Calculated properties

compound & case & theory & remark & smallest-magnitude principal value of the ⁶⁹Ga hyperfine tensor [MHz] & ⁶⁹Ga principal hyperfine coupling constant (second largest in magnitude) [MHz] & largest-magnitude principal value of the ⁶⁹Ga hyperfine tensor [MHz] \\
\hline
wurtzite gallium(III) nitride & Li–F defect pair (Li$_\text{Ga}$–F$_\text{N}$), charge +1, spin 1/2, about Cs symmetry, nucleus: Ga with 4 N at 1.93 to 1.94 Å, 1.94 Å from the atom with the most spin & HSE06 & the isotropic part lacks core polarization & -103 & -106 & -108 \\